Simulation summary

According to PET-OMAD-S (machine-learned potential), trigonal CuMgSb$_2$Sr (space group P3m1) has a volume of 26.7 Å3/atom.
According to MACE-MPA-0 (machine-learned potential), HfTiSi4 (space group Amm2) has a volume of 15.2 Å3/atom.
According to GGA-PBEsol, Hg2Mg3ZnSe6 (space group P1) has an electron band mass of 0.10 m_e.
At the GGA-PBEsol level, a neutral Mo-on-V antisite in VMo3N4 (space group P-3m1) (32-atom cell) shows an avg. 1NN radial relaxation around the defect (+ outward, − inward) of 0.043 Å and a maximum host-atom displacement of 0.045 Å.
At the LAK level, orthorhombic Ag$_3$Sb (space group Pmm2) (ε$_{biaxial}$ = -0.5%, strain plane (001)) shows a density of electronic states g(E) within roughly 0.4 eV on either side of the Fermi level of 0.269 states/eV per atom.
At the PET-OMat-S (machine-learned potential) level, orthorhombic Cu$_2$Fe$_4$NiPt (space group Amm2) shows a bulk modulus K of 164 GPa.
At the vdW-DF-cx level, La substituting for Ba (5-fold site) in Ba5Al5Pb (space group P-6m2) (1 in 15) shows a density of electronic states g(E) within roughly 0.4 eV on either side of the Fermi level of 0.438 states/eV per atom.
At the LDA level, a rhombohedral IrRuSi$_4$(11$\bar{2}$0) slab (space group R$\bar{3}$m) (3.8 Å thick film) shows a work function of 4.90 eV.
At the GGA-PBE level, a V$_{\mathrm{Bi}}^{0}$ center in hexagonal Bi$_2$Tl (space group P6/mmm) (periodic cell with 36 atoms) shows a density of electronic states g(E) within roughly 0.4 eV on either side of the Fermi level of 0.450 states/eV per atom.
At the HSE06@PBE level, a two-dimensional structure of orthorhombic AsBrSn$_2$ (space group Pmn2$_1$) (2-layer-thick film) shows an ionisation energy of 5.28 eV.
At the HSE level, an α-cristobalite-like carbon dioxide(0 0 1) slab (7.1 Å thick film) shows an ionisation energy of 10.59 eV.
According to PET-OMat-S (machine-learned potential), a rhombohedral C$_2$ScV(11$\bar{2}$0) slab (space group R$\bar{3}$m) (6.1 Å thick film) has a surface energy of 2.16 J/m².
According to SevenNet-0 (machine-learned potential), a rutile germanium oxide(1 0 0) slab (11.2 Å thick film) has a surface energy of 0.78 J/m².
At the PET-OMat-S (machine-learned potential) level, an orthorhombic CoGe$_2$Ni(0 1 0) slab (space group Pmc2$_1$) (17.9 Å thick film) shows a surface energy of 1.77 J/m².
At the LDA level, trigonal AlGa$_9$In$_2$S$_9$Se$_3$ (space group P31m) shows an orientationally averaged effective hole mass (harmonic average) of 0.313 m_e.
According to LDA, a sheet of Pt3SSe5 (space group Cm) (2 layers) has a cleaving energy of 0.49 J/m².
According to GGA-PBE, the (110) surface of CdO (space group F-43m) (3.6 Å film) has a surface energy of 0.61 J/m². In the lab, CdO (Fm-3m) shows a mean surface energy of 0.5 J/m² (rough surface enthalpy from heat of dissolution of powder, heat of solution calorimetry).
At the GGA-PBEsol level, O substituting for N in Ga3NP2 (space group P3m1) (1 in 4) shows a lattice parameter a of 3.741 Å, a cell length c of 8.846 Å, a mean distance between the dopant and its 4 nearest neighbours of 2.321 Å and a per-atom volume change ΔV/V$_0$ of 3.191 %.
At the PW91 level, Sr2CaF6 (space group P-3m1) (remark: doubtful: it includes the strain energy of another functional's geometry) shows a heat of formation of -3.91 eV atom⁻¹.
At the HSE06@PBE level, a rhombohedral ordered AlP$_{0.5}$As$_{0.5}$(11$\bar{2}$0) slab (space group R3m) (3.9 Å thick film) shows an ionisation energy of 6.28 eV.
According to GGA-PBE, orthorhombic ordered Cs$_{0.5}$Rb$_{1.5}$PdBiAs (space group Amm2) has a volume of 36.6 Å3/atom.
At the GGA-PBEsol level, trigonal CuGaS$_2$ (copper gallium disulfide) (space group P3m1) shows a lattice parameter a of 3.731 Å, a cell length c of 6.137 Å, a D$_{calc}$ of 4.430 g/cm3, an average nearest-neighbor distance of 2.231 Å and a closest atom–atom distance of 2.199 Å. When CuGaS2 (gallite, I-42d) is measured, the density is 4.4 g/cm³ (calculated from crystal cell).
According to r²SCAN, a monoclinic Ca$_5$Sr(1 0 0) slab (space group C2/m) (9.7 Å thick film) has a work function of 2.96 eV.
At the r²SCAN level, a Ga$_{\mathrm{i}}^{0}$ center in triclinic ordered In$_{0.25}$Ga$_{0.5}$Al$_{0.25}$Sb (space group P1) (periodic cell with 32 atoms) shows a maximum host-atom displacement of 0.204 Å.